At the HSE06 level, CsIF in I4/mmm shows an elastic constant C33 of 50.89 GPa, an elastic constant C44 of 3.78 GPa, a Poisson's ratio (Hill average) of 0.344, a longitudinal speed of sound in a polycrystal of 2.416 km/s, a transverse speed of sound in a polycrystal of 1.179 km/s and an elastic Debye temperature of 120.4 K.
At the PBEsol level, Hf2SiGeO8 in I-4m2 shows an elastic constant C33 of 474.7 GPa, an elastic constant C44 of 98.31 GPa, a Poisson's ratio (Hill average) of 0.306, a longitudinal speed of sound in a polycrystal of 7.014 km/s, a transverse speed of sound in a polycrystal of 3.707 km/s and an elastic Debye temperature of 553.0 K.
At the rev-vdW-DF2 level, TaMo$_2$S$_5$Te in P3m1 shows an elastic constant C33 of 51.49 GPa, an elastic constant C44 of 16.93 GPa and a Poisson's ratio (Hill average) of 0.228.
According to PBEsol, PdPt$_2$Sb$_2$ in R$\bar{3}$m has an elastic constant C33 of 223.7 GPa, an elastic constant C44 of 50.31 GPa, a Poisson's ratio (Hill average) of 0.402, a longitudinal speed of sound in a polycrystal of 3.836 km/s, a transverse speed of sound in a polycrystal of 1.555 km/s and an elastic Debye temperature of 194.7 K.
According to AM05, CsLi2Cl3 in P-4m2 has an elastic constant C33 of 24.12 GPa, an elastic constant C44 of 12.70 GPa, a Poisson's ratio (Hill average) of 0.287, a longitudinal speed of sound in a polycrystal of 3.457 km/s, a transverse speed of sound in a polycrystal of 1.889 km/s and an elastic Debye temperature of 211.3 K.
According to PBEsol, SrCuZnGe2 in I-4m2 has an elastic constant C33 of 134.0 GPa, an elastic constant C44 of 47.63 GPa, a Poisson's ratio (Hill average) of 0.244, a longitudinal speed of sound in a polycrystal of 4.569 km/s, a transverse speed of sound in a polycrystal of 2.660 km/s and an elastic Debye temperature of 331.1 K.
According to PBEsol, Rh$_5$Pt in P$\bar{6}$2m has an elastic constant C33 of 451.0 GPa, an elastic constant C44 of 77.68 GPa, a Poisson's ratio (Hill average) of 0.334, a longitudinal speed of sound in a polycrystal of 5.552 km/s, a transverse speed of sound in a polycrystal of 2.775 km/s and an elastic Debye temperature of 386.3 K.
According to PBEsol, CaLaFe$_4$Si$_4$ in P4/mmm has an elastic constant C33 of 154.8 GPa, an elastic constant C44 of 76.82 GPa, a Poisson's ratio (Hill average) of 0.247, a longitudinal speed of sound in a polycrystal of 6.234 km/s, a transverse speed of sound in a polycrystal of 3.613 km/s and an elastic Debye temperature of 480.6 K.
At the r²SCAN+D3(BJ) level, MgY$_2$Te$_4$ in R$\bar{3}$m (constrained to the MgBi$_2$Te$_4$ lattice) shows an elastic constant C33 of 41.57 GPa, an elastic constant C44 of 11.90 GPa and a Poisson's ratio (Hill average) of 0.243.
At the r2SCAN level, tetragonal Al4CoPtRu2 in P4mm shows an elastic constant C33 of 366.0 GPa, an elastic constant C44 of 118.9 GPa, a Poisson's ratio (Hill average) of 0.279, a longitudinal speed of sound in a polycrystal of 6.273 km/s, a transverse speed of sound in a polycrystal of 3.475 km/s and an elastic Debye temperature of 489.5 K.
At the PBEsol level, GaB$_2$NSb$_2$ in P3m1 shows an elastic constant C33 of 245.2 GPa, an elastic constant C44 of 56.60 GPa, a Poisson's ratio (Hill average) of 0.231, a longitudinal speed of sound in a polycrystal of 5.674 km/s, a transverse speed of sound in a polycrystal of 3.357 km/s and an elastic Debye temperature of 439.0 K.
At the LDA level, ZnCN2 in P63/mmc shows an elastic constant C33 of 448.7 GPa, an elastic constant C44 of 4.59 GPa and a Poisson's ratio (Hill average) of 0.404.
At the PBE0+SOC level, Li$_2$SiSeO$_6$ in R3 shows an elastic constant C33 of 121.9 GPa, an elastic constant C44 of 17.41 GPa and a Poisson's ratio (Hill average) of 0.275.
At the PBEsol level, RbYbSe2 in P63/mmc (on the lattice of KYbSe2) shows an elastic constant C33 of 88.40 GPa, an elastic constant C44 of 34.66 GPa, a Poisson's ratio (Hill average) of 0.266, a longitudinal speed of sound in a polycrystal of 3.765 km/s, a transverse speed of sound in a polycrystal of 2.126 km/s and an elastic Debye temperature of 234.0 K.
According to HSE06, CuTa$_2$Sb$_3$ in P$\bar{4}$m2 has an elastic constant C33 of 267.4 GPa, an elastic constant C44 of 90.58 GPa, a Poisson's ratio (Hill average) of 0.252, a longitudinal speed of sound in a polycrystal of 4.720 km/s, a transverse speed of sound in a polycrystal of 2.716 km/s and an elastic Debye temperature of 333.5 K.
According to PBEsol, InGa$_2$BSb$_4$ in R3m has an elastic constant C33 of 121.5 GPa, an elastic constant C44 of 26.65 GPa, a Poisson's ratio (Hill average) of 0.274, a Vickers hardness (empirical estimate) of 4.412 GPa, a longitudinal speed of sound in a polycrystal of 4.046 km/s and a transverse speed of sound in a polycrystal of 2.256 km/s.
According to PBEsol, YNi2TaO6 in R3 has an elastic constant C33 of 213.6 GPa, an elastic constant C44 of 70.31 GPa, a largest spin moment on one atom of 1.377 μB, a Poisson's ratio (Hill average) of 0.338, a longitudinal speed of sound in a polycrystal of 5.816 km/s and a transverse speed of sound in a polycrystal of 2.879 km/s.
According to r2SCAN, Pt6CdAl in P4/mmm has an elastic constant C33 of 292.2 GPa, an elastic constant C44 of 94.20 GPa, a Poisson's ratio (Hill average) of 0.360, a longitudinal speed of sound in a polycrystal of 4.262 km/s, a transverse speed of sound in a polycrystal of 1.992 km/s and an elastic Debye temperature of 268.2 K.
At the SOGGA11 level, InGa$_2$AlP$_4$ in P$\bar{4}$2m shows an elastic constant C33 of 116.4 GPa, an elastic constant C44 of 45.19 GPa, a Poisson's ratio (Hill average) of 0.307, a Vickers hardness (empirical estimate) of 5.376 GPa, a longitudinal speed of sound in a polycrystal of 5.745 km/s and a transverse speed of sound in a polycrystal of 3.032 km/s.
According to PBEsol, Ta$_3$MoC$_4$ in R$\bar{3}$m has an elastic constant C33 of 574.6 GPa, an elastic constant C44 of 268.4 GPa, a Poisson's ratio (Hill average) of 0.240, a longitudinal speed of sound in a polycrystal of 6.935 km/s, a transverse speed of sound in a polycrystal of 4.056 km/s and an elastic Debye temperature of 606.9 K.
At the PBEsol level, Au$_6$InSb in I4/mmm shows an elastic constant C33 of 224.5 GPa, an elastic constant C44 of 27.01 GPa, a Poisson's ratio (Hill average) of 0.411, a longitudinal speed of sound in a polycrystal of 3.202 km/s, a transverse speed of sound in a polycrystal of 1.246 km/s and an elastic Debye temperature of 158.6 K.
At the PBEsol level, Ba$_4$Mg$_3$Al in P4/mmm shows an elastic constant C33 of 27.11 GPa, an elastic constant C44 of 21.28 GPa, a Poisson's ratio (Hill average) of 0.237, a longitudinal speed of sound in a polycrystal of 3.199 km/s, a transverse speed of sound in a polycrystal of 1.879 km/s and an elastic Debye temperature of 185.3 K.
According to PBEsol, NaCdCl$_3$ in R$\bar{3}$ (constrained to the NaCdBr$_3$ lattice) has an elastic constant C33 of 14.02 GPa, an elastic constant C44 of 2.98 GPa, a Poisson's ratio (Hill average) of 0.269, a longitudinal speed of sound in a polycrystal of 2.438 km/s, a transverse speed of sound in a polycrystal of 1.370 km/s and an elastic Debye temperature of 148.2 K.
At the r2SCAN level, Sr$_2$IrPt$_3$In$_4$ in P$\bar{4}$m2 shows an elastic constant C33 of 132.4 GPa, an elastic constant C44 of 14.89 GPa, a Poisson's ratio (Hill average) of 0.406, a longitudinal speed of sound in a polycrystal of 3.383 km/s, a transverse speed of sound in a polycrystal of 1.345 km/s and an elastic Debye temperature of 159.6 K.